DFT results

With r2SCAN+rVV10, we obtain for a Bi-on-Se substitution (Bi_Se) in ordered GeS0.5Se0.5 (space group P3m1) (substituted fraction x = 1/9) an electronic density of states near the Fermi level (within about 0.4 eV) of 0.117 states/eV per atom.

Calculations on Y3Pd2Cd4 (space group C2/m) with PET-OMAD-S (machine-learned potential) (remark: doubtful: it relaxed to a cell whose proportions differ from the given one's by over 8%) yield an enthalpy of formation of -0.5 eV per atom.